compound & space group & case & theory & remark & result \\
\hline
cubic GaSb & - & Sb_Ga, lowest-energy configuration for each charge state & HSE06 & not checked against measurements & ΔV_rel (q = +1, EF = EV) 21.2 Å^3; Ω_rel for q = +1 with EF at the conduction-band minimum 45.8 Å^3; slope of defect formation energy vs. (001) biaxial tensile strain, charge state +1, Fermi level at VBM -82 meV/%; strain derivative of the defect formation energy under uniaxial tension along [110], charge state +1, Fermi level at the VBM -40 meV/% \\
transition state of the gas-phase protolysis Ru(Me-amd)2(CO)2 + N2H4 → Ru(Me-amd)(NH2NH)(CO)2 + HMe-amd & - & singlet path; HMe-amd: N,N'-dimethylacetamidine, Me-amd: N,N'-dimethylacetamidinate & ωB97X-D3(BJ) & - & forming H–N bond length 1.19 angstrom; Mayer bond order (MBO) of the H–N bond being formed 0.59 \\
Co(CO)3(NO) on the Co/Si-terminated (100) surface of CoSi at an initial CO coverage of 3.4 nm⁻² & - & lateral cell area: 1.17 nm² & RPBE//rev-vdW-DF2 & the same calculation in rev-vdW-DF2 missed its lab check on clean surfaces; an adsorbed state may be short-lived; it may split as it lands & adsorption energy E_ads (negative = bound) -0.19 eV \\
the gas-phase protolysis Ru(Me-amd)2(CO)2 + (CH3)3CNH2 → Ru((CH3)3CNH)(Me-amd)(CO)2 + HMe-amd & - & HMe-amd: N,N'-dimethylacetamidine, Me-amd: N,N'-dimethylacetamidinate & PBE0-D3(BJ)//ωB97X-D3(BJ) (ωB97X-V for some structures) & the same calculation in ωB97M-V missed its lab check on transition metals' reaction enthalpies & enthalpy change from reactants to products at 298 K 104.5 kJ/mol \\
TiN(111) surface with every next-layer N site occupied by NH & - & reaction N-H* + TiF4 → N-TiF3* + HF (first ligand exchange), lateral cell area of 0.93 nm² & transition-state theory on r²SCAN+rVV10 & this method missed its lab check on barriers; a higher saddle may lie on the way; the products lie above the transition state; the saddle covers only a later part of the step & base-10 logarithm of the rate constant (s⁻¹) at 100 °C, with the start of the path as the reference state 4.5; base-10 logarithm of the rate constant (s⁻¹) at 200 °C, with the start of the path as the reference state 6.3; base-10 logarithm of the rate constant (s⁻¹) at 300 °C, with the start of the path as the reference state 7.5; base-10 logarithm of the rate constant (s⁻¹) at 400 °C, with the start of the path as the reference state 8.3 \\
OH* on Rh(211) at an EtCp precoverage of 1.7 nm⁻² & - & lateral cell area: 1.78 nm² & rev-vdW-DF2 & this method missed its lab check on clean surfaces & formation energy (reference species: H2O(g), H2(g)) -0.57 eV \\
reaction ZrCp2Cl* → ZrCpCl* + (Cp)* on Al-terminated D023-ZrAl3(110) & - & - & rev-vdW-DF2 & this method puts whole depositions too far uphill & reaction energy relative to isolated adsorbed species, without coadsorbate interactions -0.26 eV \\
amorphous In-Ga-Zn oxide (In:Ga:Zn = 3:1:1) & - & In atom (with a share of the trapped electrons; neighbours O at 2.10, 2.12 and 2.21 Å; nearest metal Ga at 2.85 Å; 1.4 Å from the defect) at an O vacancy (charge 0; the missing O was bonded to 1 In and 2 Ga; nearest metals In at 1.4 Å, Ga at 1.8 Å, Ga at 2.3 Å, In at 3.5 Å and In at 3.5 Å) & r2SCAN & a learned potential made the glass; it may ionize in a larger cell & change in s-orbital occupation in the atomic sphere relative to the same atom in the defect-free structure 0.17 \\
ZrO2:(La,Cl) in the polar Pca2₁ phase, 6.25% cation-site La and 3.12% anion-site Cl & - & unstressed, one Zr30La2O62Cl2 SQS, uniform polarization inversion, polar → tetragonal → reversed polar & PBEsol & the same calculation in r2SCAN+rVV10 missed its lab check; real films switch at far lower fields & intrinsic Ec from the steepest slope of the path (forward) 12.0 MV/cm; intrinsic coercive field for backward switching, from the steepest slope of the energy path 12.6 MV/cm \\
Si(110) with top-site H termination (one H per top Si atom) and 4.8 I per nm² substituted for H & - & reaction H(surface) + 1/2 I2(g) → I(surface) + 1/2 H2(g), A = 1.25 nm² per surface cell & r²SCAN+rVV10 & this method missed its lab check on metals & average ΔE of reaction over the coverage range from zero to the present coverage -0.82 eV \\
4H-SiC(000-1):H (one H per top C atom) following adsorption of 3.1 HF per square nanometre & - & A = 0.98 nm² per surface cell & r²SCAN+rVV10 & a rebuilt layer, which a real surface needn't reach; from a provisional projection; on the hexagonally stacked one of this polytype's two terraces & mean ICOHP of the intact C–Si back bonds before modification, for surface C bonded to 1 H of the added atoms -7.24 eV; mean ICOHP of the intact C–Si back bonds after modification, for surface C bonded to 1 added H -7.38 eV \\
Se-substituted 3C-SiC (F-43m, 1.56% of the C sublattice, dopant concentration 7.6×10²⁰ cm⁻³) & - & periodic neutral impurities, r2SCAN lattice of the undoped host & r2SCAN & not checked against measurements & mean linear eigenstrain of the cell 0.333 %; linear lattice strain per unit dopant concentration 4.40 Å^3; computed lattice-strain contribution to the doping-induced band gap change 0.006 eV \\
(2×2)-O_hcp/Ru(0001) at θ_O = 0.25 & - & surface O atom (bonded to 2 Ru, and to Si of the adsorbate; 0.5 Å above the adsorbate-free surface's top heavy atom) beside intact adsorbed SiF2, adsorbed at an areal density of 0.99/nm² & r²SCAN+rVV10 & a bond of the surface opens & length of the O–Ru bond 2.17 angstrom; O–Si bond length to the adsorbate 1.67 angstrom \\
Ir interstitial in a-AlN & - & mean of per-cell minimum-energy sites & DD-PBE0 on r²SCAN geometries & not checked against measurements; a learned potential made the glass; charge or spin leaves the guest in some cells & (+2/+3) defect level above the top of the valence band 0.72 eV; (+1/+2) defect level above the top of the valence band 1.07 eV \\
ordered Ga0.125Al0.875N & Cm & Gd_Al, chemically ordered alloy, 2a site, 4 N neighbors, mean bond length 1.90 Å & r2SCAN & - & number of unpaired electrons outside 4f shells in charge state +1 1; number of unpaired electrons outside 4f shells in charge state 0 0.0 \\
Si(OH)2F-CH2SiH3 Si-C bond oxidation by aqueous H2SO5, cluster model of SiC or SiCO & - & 3 extra waters included explicitly, relative to the preassociated etchant at 1 M, multistep oxidation path & ωB97M-V/SMD//B3LYP-D4 & this method missed its lab check; probably too high, as this functional overestimates saddles with a long O-O bond & ΔG‡(25 °C, largest rise from reactants or any earlier minimum) 141.0 kJ/mol; log10 of the Eyring rate constant per bond (s⁻¹) at 25 °C and 1 M preassociated etchant -11.9 \\